Relaxed structures from a DFT study of Sn on C's site next to interstitial C in C (Fd-3m)

They can include metastable forms and reference structures, such as a clean host or a free molecule. Learned potentials proposed many of the starting structures, and made any amorphous part.

A periodic cell (C256Sn), relaxed in DD-r2SCAN (17.3% exact exchange):
257
Lattice="-7.0916 7.0916 7.0916 7.0916 -7.0916 7.0916 7.0916 7.0916 -7.0916" pbc="T T T"
C 7.056 5.36 -5.322
C 6.2 4.439 -4.436
C 4.428 6.208 -4.43
C 6.19 7.988 -4.429
C 4.429 9.749 -4.43
C 5.315 5.318 -3.548
C 3.549 7.098 -3.541
C 5.309 8.866 -3.541
C 4.433 4.421 -2.672
C 7.973 4.443 -2.669
C 2.672 6.215 -2.657
C 6.201 6.206 -2.663
C 4.43 7.98 -2.655
C 2.659 9.755 -2.658
C 1.783 3.55 -1.774
C 5.324 3.531 -1.791
C 8.864 3.548 -1.783
C 3.551 5.299 -1.79
C 7.09 5.313 -1.782
C 1.782 7.1 -1.761
C 5.314 7.082 -1.775
C 3.544 8.868 -1.767
C 10.581 1.741 -1.721
C 2.657 0.9 -0.896
C 13.281 0.891 -0.884
C 0.91 2.661 -0.862
C 4.435 2.654 -0.897
C 7.98 2.653 -0.893
C 11.521 2.659 -0.878
C 2.664 4.421 -0.892
C 6.21 4.402 -0.91
C 0.895 6.213 -0.877
C 4.436 6.158 -0.917
C 2.675 7.984 -0.871
C 6.198 7.968 -0.882
C 4.406 9.762 -0.878
C 9.706 0.88 -0.845
C 3.542 0.026 -0.015
C 7.09 0.011 0
C 10.625 -0.011 0.019
C 1.781 1.781 0.009
C 5.322 1.775 -0.008
C 8.846 1.769 0.018
C 12.402 1.775 0.004
C -0.002 3.55 0.011
C 3.549 3.532 -0.005
C 7.099 3.529 -0.011
C 1.77 5.296 -0.002
C 5.333 5.261 -0.034
C 3.556 7.011 -0.033
C 0.011 7.1 0.01
C 7.107 7.066 -0.019
C 5.293 8.844 0.027
C 1.771 8.9 -0.001
C 6.254 6.091 0.835
C 2.533 9.988 0.761
C 6.209 -0.855 0.878
C 9.744 -0.891 0.898
C 13.273 -0.869 0.89
C 2.643 -0.842 0.871
C 0.876 0.9 0.885
C 4.432 0.899 0.88
C 7.971 0.892 0.896
C 11.513 0.887 0.892
C 2.663 2.654 0.891
C 6.21 2.651 0.881
C 9.753 2.654 0.889
C 0.88 4.421 0.892
C 4.438 4.401 0.877
C 8 4.402 0.878
C -0.885 6.215 0.9
C 2.653 6.153 0.88
C 4.508 7.759 0.856
C 0.901 7.984 0.903
C -0.886 9.755 0.887
C 0.828 11.596 0.875
C 5.417 6.913 1.699
C 3.44 9.544 1.668
C 1.689 10.756 1.745
C 10.635 -1.776 1.78
C 3.528 -1.702 1.755
C 7.111 -1.733 1.774
C 1.757 0.026 1.769
C 5.32 0.022 1.77
C 8.868 0.01 1.78
C 12.396 0.01 1.775
C -0.011 1.777 1.774
C 3.546 1.776 1.774
C 7.092 1.772 1.777
C 10.636 1.773 1.776
C 1.767 3.532 1.776
C 5.324 3.527 1.769
C 8.878 3.531 1.771
C -0.017 5.299 1.779
C 3.546 5.272 1.774
C 7.127 5.261 1.758
C 1.739 7.011 1.784
C -1.769 7.098 1.777
C 0.006 8.868 1.772
C -1.774 10.634 1.778
C 3.641 8.265 1.869
C 6.391 7.76 2.457
C 0.894 9.762 2.634
C 9.753 -2.656 2.662
C 6.234 -2.582 2.657
C 2.587 -2.54 2.665
C 7.992 -0.862 2.663
C 0.855 -0.845 2.659
C 4.429 -0.849 2.657
C 2.652 0.899 2.66
C 6.208 0.897 2.663
C 9.755 0.891 2.663
C 0.875 2.654 2.663
C 4.433 2.651 2.661
C 7.985 2.653 2.661
C -0.9 4.421 2.661
C 2.649 4.401 2.666
C 6.219 4.399 2.656
C 4.448 6.114 2.676
C -2.658 6.208 2.656
C 0.856 6.158 2.664
C 8.023 6.154 2.651
C 2.628 7.759 2.736
C -0.883 7.98 2.658
C -2.658 9.749 2.657
Sn 5.214 8.863 3.442
C 1.731 -1.708 3.546
C -0.019 0.019 3.546
C 3.542 0.022 3.548
C 1.764 1.775 3.55
C 5.321 1.775 3.549
C 8.869 1.775 3.55
C -3.541 3.543 3.545
C 7.098 3.533 3.545
C -1.776 5.318 3.543
C 7.142 7.029 3.515
C -0.003 7.082 3.542
C 1.799 8.844 3.521
C -1.769 8.866 3.537
C 0.005 10.64 3.537
C 7.137 -3.483 3.562
C 3.487 -3.362 3.571
C 5.325 -1.723 3.553
C 8.884 -1.747 3.55
C 7.1 0.016 3.552
C -0.019 3.531 3.552
C 3.542 3.527 3.552
C 1.738 5.261 3.561
C 5.326 5.269 3.554
C 3.471 6.913 3.645
C 8.014 -2.617 4.432
C 2.65 -0.855 4.437
C 6.213 -0.859 4.441
C 0.875 0.893 4.436
C 4.435 0.897 4.436
C 7.986 0.895 4.44
C -0.901 2.655 4.439
C 2.653 2.651 4.438
C 6.207 2.655 4.435
C -2.664 4.439 4.428
C 0.862 4.402 4.438
C 4.428 4.399 4.447
C 7.978 4.43 4.423
C -0.891 6.206 4.429
C 6.199 6.181 4.427
C -2.657 7.988 4.418
C 0.89 7.968 4.426
C -0.881 9.746 4.418
C 2.662 9.759 4.418
C 4.429 -2.582 4.462
C 2.607 6.091 4.482
C 6.349 -4.259 4.576
C 4.229 7.76 4.619
C 7.12 -5.292 5.348
C 3.546 -1.733 5.339
C 7.1 -1.75 5.328
C 1.772 0.011 5.318
C 5.324 0.016 5.328
C -0.012 1.77 5.326
C 3.549 1.772 5.319
C 7.092 1.78 5.32
C -1.783 3.548 5.325
C 1.761 3.529 5.327
C 5.317 3.533 5.325
C 8.86 3.562 5.305
C -0.01 5.313 5.318
C 7.087 5.317 5.315
C -3.55 5.36 5.284
C -1.773 7.11 5.301
C 1.753 7.066 5.335
C -3.545 8.869 5.308
C 0.006 8.862 5.307
C 5.334 -3.483 5.365
C 3.53 5.261 5.355
C 5.287 7.029 5.37
C -4.444 4.505 6.148
C 2.665 -2.655 6.201
C 6.204 -2.617 6.242
C 0.894 -0.894 6.191
C 4.435 -0.862 6.22
C 2.668 0.892 6.199
C 6.212 0.895 6.214
C 0.879 2.653 6.208
C 4.433 2.653 6.213
C 7.968 2.671 6.196
C -0.897 4.443 6.201
C 2.65 4.402 6.228
C 6.195 4.43 6.206
C -2.66 6.246 6.174
C 0.872 6.197 6.214
C -0.883 7.984 6.195
C 4.424 6.154 6.251
C -3.574 3.664 7.009
C 7.077 -7.078 7.087
C 3.546 -3.545 7.092
C 1.781 -1.781 7.086
C 5.322 -1.747 7.112
C 3.552 0.01 7.096
C 1.79 1.769 7.074
C 5.322 1.775 7.097
C -0.011 3.548 7.092
C 3.543 3.531 7.106
C 7.077 3.562 7.088
C 1.766 5.311 7.1
C 5.307 5.3 7.116
C -5.339 5.364 7.072
C -1.773 5.383 7.051
C 0.927 0.88 7.934
C -2.655 4.552 7.907
C 6.198 -4.43 7.981
C 4.434 -2.656 7.981
C 2.67 -0.891 7.972
C 4.435 0.891 7.982
C -0.902 2.667 7.981
C 2.661 2.654 7.981
C 0.881 4.436 7.985
C 4.43 4.42 7.993
C 0.051 1.741 8.808
C -1.748 3.729 8.806
C 5.311 -3.549 8.867
C 3.552 -1.776 8.863
C 1.791 -0.011 8.852
C 3.548 1.773 8.864
C 1.772 3.547 8.865
C -2.812 3.15 9.599
C 2.673 -2.672 9.749
C 2.665 0.887 9.741
C 0.894 2.659 9.749
C 1.796 -1.792 10.626
C 3.547 0.01 10.624
C 1.776 1.775 10.63
C 3.547 3.542 10.63
C 2.662 -0.869 11.501
C 0.888 0.891 11.509
C 2.662 2.661 11.517
C 1.768 0.014 12.396
C 0.872 -0.863 13.283

A periodic cell (C256Sn, charge -1, net moment 1 μB), relaxed in DD-r2SCAN (17.3% exact exchange):
257
Lattice="-7.0916 7.0916 7.0916 7.0916 -7.0916 7.0916 7.0916 7.0916 -7.0916" pbc="T T T"
C 5.323 7.08 -5.316
C 6.203 4.418 -4.417
C 4.436 6.206 -4.428
C 7.964 6.213 -4.434
C 3.537 3.547 -3.535
C 7.089 3.541 -3.537
C 5.32 5.317 -3.542
C 3.565 7.112 -3.545
C 6.202 2.657 -2.655
C 9.745 2.658 -2.656
C 4.434 4.439 -2.655
C 7.975 4.435 -2.661
C 6.208 6.207 -2.661
C 2.693 6.25 -2.659
C 4.447 7.989 -2.662
C 2.67 9.746 -2.662
C 2.646 2.669 -2.635
C 3.535 1.776 -1.771
C 7.088 1.773 -1.772
C 5.318 3.542 -1.778
C 8.865 3.546 -1.774
C 7.093 5.315 -1.779
C 3.578 5.36 -1.769
C 1.789 7.121 -1.768
C 5.332 7.101 -1.774
C 3.557 8.869 -1.773
C 1.778 10.624 -1.775
C 10.585 1.739 -1.717
C 1.847 3.663 -1.749
C 6.2 0.891 -0.891
C 4.428 2.663 -0.888
C 7.975 2.653 -0.889
C 6.206 4.418 -0.902
C 2.711 4.502 -0.877
C 4.454 6.222 -0.889
C 0.902 6.254 -0.869
C 2.67 7.993 -0.883
C 2.666 11.51 -0.89
C 0.892 13.244 -0.879
C 9.71 0.88 -0.841
C 0.986 2.89 -0.786
C 7.083 0.011 -0.005
C 1.759 1.806 -0.013
C 5.312 1.775 -0.006
C 8.846 1.768 0.019
C 7.093 3.53 -0.015
C 3.554 3.561 0.001
C 5.328 5.298 -0.024
C 8.87 5.31 -0.008
C 1.79 5.364 0.019
C 0.003 7.121 0.018
C 3.56 7.106 0.006
C 1.765 8.873 -0.006
C -0.004 10.624 0.007
C 1.774 12.387 0.003
C -0.015 14.099 0.037
C 0.022 3.663 0.075
C 6.211 6.152 0.841
C 6.201 -0.859 0.87
C 9.741 -0.894 0.901
C 0.866 0.889 0.868
C 4.422 0.896 0.877
C 7.967 0.893 0.893
C 11.532 0.875 0.881
C -0.863 2.669 0.874
C 2.659 2.669 0.888
C 6.202 2.653 0.879
C 9.758 2.653 0.883
C 4.438 4.429 0.885
C 7.985 4.4 0.863
C 0.894 4.502 0.939
C 2.672 6.228 0.901
C -0.888 6.25 0.921
C 0.888 7.993 0.899
C 4.448 7.982 0.888
C -0.891 9.746 0.899
C 2.639 9.75 0.868
C 0.882 11.51 0.894
C -0.89 13.245 0.92
C 7.106 5.259 1.736
C 5.351 7.029 1.723
C 3.537 -1.751 1.766
C 10.637 -1.78 1.783
C 7.088 -1.727 1.75
C 1.761 0.009 1.76
C 5.31 0.019 1.763
C 8.864 0.013 1.774
C 0 1.776 1.764
C 3.539 1.781 1.768
C 7.086 1.773 1.772
C 10.65 1.769 1.765
C -1.764 3.547 1.766
C 5.318 3.533 1.766
C 8.876 3.529 1.764
C 1.773 3.561 1.783
C 3.549 5.317 1.778
C 0.003 5.36 1.807
C -1.774 7.112 1.794
C 1.777 7.106 1.789
C -0.001 8.869 1.786
C 3.524 8.89 1.753
C -1.78 10.621 1.793
C 1.764 10.639 1.777
C -0.007 12.386 1.793
C 6.408 7.757 2.463
C 6.207 -2.572 2.626
C 6.207 4.4 2.645
C 8.029 6.088 2.608
C 2.627 -2.621 2.664
C 9.755 -2.648 2.67
C 4.421 -0.855 2.65
C 7.987 -0.852 2.655
C -0.886 0.887 2.655
C 2.648 0.896 2.651
C 6.2 0.898 2.656
C 9.762 0.894 2.655
C -2.645 2.654 2.653
C 0.883 2.663 2.657
C 4.426 2.655 2.655
C 7.983 2.651 2.654
C -0.883 4.439 2.663
C 2.656 4.429 2.667
C 9.774 4.401 2.654
C -2.657 6.206 2.665
C 0.882 6.222 2.683
C 4.437 6.181 2.665
C -0.891 7.989 2.676
C 2.659 7.982 2.677
C -2.668 9.746 2.675
C 0.884 9.752 2.668
C 7.172 6.914 3.445
C 3.508 -3.491 3.532
C 7.145 -3.332 3.523
C 1.753 -1.749 3.542
C 5.308 -1.717 3.537
C 8.91 -1.702 3.546
C -0.005 0.005 3.541
C 3.534 0.019 3.539
C 7.094 0.024 3.544
C -1.764 1.774 3.542
C 1.765 1.775 3.541
C 5.314 1.776 3.542
C 8.873 1.775 3.543
C -3.527 3.53 3.54
C -0.006 3.542 3.546
C 3.537 3.533 3.546
C 7.094 3.527 3.54
C -1.771 5.317 3.549
C 5.31 5.27 3.539
C 8.899 5.259 3.531
C 1.747 5.298 3.557
C 3.495 7.029 3.58
C -3.545 7.08 3.552
C -0.003 7.101 3.561
C -1.779 8.866 3.556
C 1.771 8.865 3.555
C 4.397 -2.572 4.436
C 8.055 -2.528 4.424
C 2.641 -0.859 4.429
C 6.207 -0.845 4.436
C 0.88 0.891 4.429
C 4.427 0.898 4.429
C 7.984 0.901 4.432
C -0.884 2.657 4.43
C 2.65 2.653 4.431
C 6.202 2.652 4.43
C -2.645 4.418 4.432
C 0.87 4.418 4.434
C 4.417 4.4 4.435
C 7.987 4.401 4.427
C 6.189 6.116 4.418
C -4.4 6.153 4.431
C -0.89 6.207 4.436
C 2.612 6.152 4.44
C -2.666 7.979 4.435
C 0.88 7.978 4.443
C 6.341 -3.863 4.569
C 4.234 7.757 4.637
C 3.522 -1.727 5.317
C 7.111 -1.694 5.34
C 1.766 0.011 5.312
C 5.316 0.024 5.323
C -0.001 1.773 5.317
C 3.544 1.773 5.315
C 7.09 1.778 5.318
C -1.765 3.541 5.318
C 1.756 3.53 5.322
C 5.312 3.527 5.323
C -3.527 5.295 5.313
C -0.008 5.315 5.322
C 3.507 5.259 5.335
C 7.09 5.273 5.319
C -5.283 7.008 5.305
C -1.779 7.097 5.315
C 1.754 7.079 5.332
C 7.157 -4.633 5.386
C 5.294 -3.332 5.374
C 5.217 6.914 5.401
C 4.449 -4.424 6.199
C 2.664 -2.655 6.199
C 0.891 -0.891 6.194
C 4.426 -0.852 6.215
C -0.877 0.886 6.201
C 2.664 0.893 6.196
C 6.204 0.901 6.213
C -2.652 2.66 6.205
C 0.882 2.653 6.204
C 4.425 2.651 6.211
C 7.974 2.654 6.203
C -0.889 4.435 6.204
C 2.634 4.4 6.214
C 6.198 4.401 6.215
C -2.663 6.213 6.193
C 0.874 6.2 6.211
C 6.147 7.755 6.239
C -4.453 7.98 6.186
C 6.195 -2.528 6.284
C 4.38 6.088 6.258
C 5.349 -5.344 7.061
C 3.558 -3.544 7.09
C 5.317 -1.702 7.139
C 0.011 -0.012 7.074
C 3.545 0.013 7.093
C -1.765 1.774 7.091
C 1.79 1.768 7.075
C 5.314 1.775 7.102
C -3.544 3.548 7.084
C -0.002 3.546 7.094
C 3.535 3.529 7.105
C -1.778 5.343 7.073
C 1.763 5.31 7.099
C 5.302 5.259 7.128
C -3.56 7.1 7.082
C 3.529 7.064 7.112
C 0.93 0.88 7.938
C -2.657 4.47 7.947
C 4.441 -2.648 7.984
C 2.673 -0.894 7.97
C 4.427 0.894 7.991
C -0.884 2.658 7.974
C 2.655 2.653 7.987
C 0.878 4.437 7.984
C 4.426 4.401 8.003
C -4.442 6.211 7.97
C 1.791 -0.027 8.85
C 0.054 1.739 8.814
C -1.788 3.601 8.829
C 3.555 -1.78 8.866
C 3.536 1.769 8.879
C 1.77 3.547 8.878
C -2.79 2.816 9.622
C 2.652 0.875 9.761
C 0.879 2.667 9.77
C 1.74 1.748 10.669
Sn -1.615 1.757 10.797
C 0.919 0.664 11.468
C -0.149 1.174 12.263

A periodic cell (C256Sn, charge +1, net moment 1 μB), relaxed in r2SCAN:
257
Lattice="-7.1201 7.1201 7.1201 7.1201 -7.1201 7.1201 7.1201 7.1201 -7.1201" pbc="T T T"
C 7.082 5.384 -5.344
C 6.223 4.458 -4.453
C 4.446 6.233 -4.446
C 6.217 8.02 -4.446
C 4.449 9.789 -4.447
C 5.336 5.341 -3.56
C 3.563 7.126 -3.554
C 5.332 8.902 -3.556
C 4.452 4.443 -2.677
C 8.004 4.459 -2.678
C 2.682 6.242 -2.665
C 6.226 6.231 -2.672
C 4.448 8.013 -2.666
C 5.345 3.547 -1.795
C 1.79 3.566 -1.78
C 8.898 3.563 -1.786
C 3.564 5.329 -1.788
C 7.119 5.334 -1.789
C 1.788 7.129 -1.769
C 5.337 7.115 -1.78
C 3.557 8.905 -1.776
C 10.622 1.746 -1.719
C 2.667 0.904 -0.9
C 13.333 0.893 -0.884
C 0.909 2.676 -0.87
C 4.453 2.666 -0.899
C 8.01 2.663 -0.894
C 11.566 2.668 -0.877
C 2.676 4.443 -0.892
C 6.235 4.422 -0.912
C 0.899 6.24 -0.88
C 4.458 6.197 -0.906
C 2.682 8.023 -0.875
C 6.228 8 -0.888
C 4.424 9.802 -0.886
C 9.743 0.881 -0.843
C 3.555 0.025 -0.015
C 7.117 0.009 0.001
C 10.666 -0.012 0.023
C 1.784 1.787 0.005
C 5.342 1.782 -0.008
C 8.88 1.775 0.021
C 12.452 1.782 0.007
C 3.563 3.548 -0.004
C 7.127 3.544 -0.01
C -0.001 3.566 0.011
C 1.779 5.324 0
C 5.355 5.286 -0.03
C 0.011 7.129 0.009
C 3.564 7.061 -0.011
C 7.139 7.094 -0.02
C 1.759 8.939 -0.021
C 5.325 8.885 0.024
C 2.507 10.03 0.728
C 6.284 6.116 0.84
C 6.232 -0.862 0.883
C 9.783 -0.896 0.904
C 13.324 -0.871 0.894
C 2.652 -0.847 0.873
C 0.879 0.904 0.888
C 4.449 0.902 0.883
C 8.001 0.894 0.902
C 11.559 0.891 0.899
C -0.896 2.673 0.895
C 2.671 2.667 0.892
C 6.234 2.661 0.885
C 9.792 2.664 0.895
C 0.888 4.443 0.897
C 4.456 4.421 0.882
C 8.033 4.419 0.882
C -0.886 6.242 0.902
C 2.669 6.189 0.89
C 4.551 7.814 0.888
C 0.905 8.023 0.903
C 0.823 11.647 0.875
C 3.402 9.594 1.623
C 5.45 6.939 1.712
C 1.681 10.801 1.745
C 10.677 -1.783 1.789
C 3.54 -1.711 1.761
C 7.135 -1.746 1.779
C 1.764 0.025 1.776
C 5.34 0.02 1.777
C 8.901 0.007 1.788
C 12.445 0.011 1.784
C -0.01 1.785 1.782
C 3.559 1.783 1.779
C 7.119 1.779 1.785
C 10.679 1.781 1.784
C 1.775 3.548 1.783
C 5.345 3.541 1.776
C 8.914 3.545 1.778
C -0.009 5.329 1.785
C 3.563 5.297 1.783
C 7.158 5.281 1.765
C -1.775 7.126 1.783
C 1.769 7.061 1.785
C 0.004 8.905 1.778
C -1.783 10.678 1.786
C 3.711 8.355 1.932
C 6.432 7.79 2.471
C 0.893 9.802 2.644
C 9.793 -2.666 2.674
C 2.597 -2.557 2.667
C 6.253 -2.604 2.667
C 0.86 -0.852 2.669
C 4.445 -0.855 2.666
C 8.021 -0.87 2.674
C 2.663 0.902 2.669
C 6.231 0.899 2.673
C 9.792 0.894 2.675
C 0.88 2.666 2.673
C 4.449 2.662 2.67
C 8.016 2.663 2.671
C -0.898 4.443 2.672
C 2.661 4.421 2.677
C 6.244 4.416 2.666
C 4.47 6.137 2.69
C -2.666 6.233 2.666
C 0.873 6.198 2.679
C 8.06 6.177 2.661
C -0.886 8.013 2.669
C -2.668 9.789 2.669
C 2.668 7.814 2.772
C 7.178 7.053 3.531
C 1.803 8.885 3.545
Sn 5.237 8.881 3.457
C 7.165 -3.5 3.572
C 3.497 -3.405 3.589
C 8.918 -1.756 3.565
C 1.741 -1.721 3.561
C 5.343 -1.737 3.564
C -0.017 0.018 3.561
C 3.556 0.02 3.561
C 7.126 0.014 3.565
C 1.772 1.782 3.563
C 5.339 1.781 3.56
C 8.904 1.781 3.563
C -0.016 3.547 3.566
C 3.556 3.541 3.565
C 7.125 3.547 3.557
C -3.554 3.557 3.558
C -1.781 5.341 3.557
C 1.749 5.286 3.576
C 5.35 5.288 3.57
C -0.001 7.115 3.557
C -1.776 8.902 3.553
C 0.003 10.683 3.553
C 3.491 6.939 3.671
C 6.227 2.665 4.448
C 9.789 2.675 4.448
C 8.009 4.448 4.437
C -2.674 4.458 4.444
C -0.893 6.231 4.447
C 6.226 6.203 4.447
C -2.667 8.02 4.437
C 0.892 8 4.449
C -4.446 9.793 4.445
C -0.886 9.786 4.438
C 2.666 9.792 4.444
C 4.446 -2.604 4.473
C 8.045 -2.628 4.452
C 2.662 -0.862 4.452
C 6.237 -0.866 4.457
C 0.881 0.896 4.453
C 4.452 0.899 4.452
C 8.015 0.899 4.456
C -0.903 2.666 4.455
C 2.664 2.661 4.455
C 0.867 4.422 4.456
C 4.446 4.416 4.465
C 2.619 6.116 4.504
C 6.366 -4.269 4.586
C 4.25 7.79 4.653
C 7.128 -1.757 5.349
C 1.781 0.009 5.338
C 5.344 0.014 5.347
C -0.009 1.778 5.345
C 3.564 1.779 5.339
C 7.114 1.787 5.334
C 1.769 3.544 5.348
C 5.336 3.547 5.345
C -1.788 3.563 5.344
C 8.892 3.578 5.32
C -0.009 5.334 5.34
C 7.115 5.338 5.336
C -3.565 5.384 5.302
C -1.779 7.138 5.324
C -3.559 8.905 5.331
C 0.005 8.898 5.332
C 7.14 -5.321 5.361
C 5.351 -3.5 5.386
C 3.558 -1.746 5.356
C 3.545 5.281 5.379
C 1.759 7.094 5.36
C 5.31 7.053 5.399
C 2.675 -2.668 6.227
C 0.9 -0.899 6.215
C 4.454 -0.87 6.241
C 2.681 0.894 6.222
C 6.235 0.899 6.236
C 0.885 2.663 6.231
C 4.45 2.663 6.237
C 7.988 2.684 6.208
C 6.216 4.448 6.23
C -4.466 4.527 6.164
C -0.899 4.459 6.225
C 0.874 6.221 6.241
C -2.672 6.269 6.2
C -0.888 8.016 6.222
C 6.231 -2.628 6.266
C 2.661 4.419 6.254
C 4.44 6.177 6.28
C -3.596 3.681 7.022
C 7.105 -7.106 7.117
C 3.56 -3.559 7.122
C 1.789 -1.788 7.115
C 5.344 -1.756 7.139
C 3.567 0.007 7.122
C 1.801 1.775 7.101
C 5.342 1.781 7.124
C 3.558 3.545 7.135
C -0.007 3.563 7.118
C 7.099 3.578 7.113
C 1.774 5.332 7.13
C 5.327 5.32 7.146
C -5.363 5.387 7.098
C -1.78 5.399 7.082
C -2.674 4.563 7.938
C 4.453 -2.666 8.014
C 2.684 -0.896 8.003
C 0.937 0.881 7.964
C 4.454 0.894 8.013
C -0.897 2.672 8.007
C 2.674 2.664 8.012
C 6.228 2.675 8.01
C 4.447 4.437 8.026
C 0.886 4.453 8.016
C 0.061 1.746 8.843
C -1.752 3.715 8.838
C 5.336 -3.561 8.903
C 3.568 -1.783 8.898
C 1.802 -0.012 8.887
C 3.563 1.781 8.899
C 1.782 3.561 8.901
C -2.873 3.137 9.588
C 2.686 -2.683 9.787
C 2.678 0.891 9.78
C 0.902 2.668 9.787
C 1.805 -1.8 10.667
C 3.563 0.011 10.666
C 1.786 1.782 10.673
C 3.562 3.559 10.677
C 2.674 -0.871 11.545
C 0.895 0.893 11.554
C 1.776 0.014 12.446
C 0.874 -0.866 13.335
